First-principles data

With PET-MAD-S 1.6 (machine-learned potential), we obtain for ScAgGe2 [P4/nmm] a volume per atom of 18.1 A^3/atom.
Calculations on Cu$_2$ZnGa$_2$S$_5$ [#8] with MACE-MPA-0+D3(BJ) (machine-learned potential) yield a K$_0$ of 81 GPa.
Calculations on AgCd$_2$InS$_4$ [#8] with DFT (LDA) yield a ΔE$_f$ of -0.56 eV atom⁻¹.
Calculations on MnPt6In [P4/mmm] with SevenNet-0 (machine-learned potential) yield a wavenumber of the lowest-lying optical phonon at the Brillouin zone centre (negative if imaginary) of 53.93 cm-1.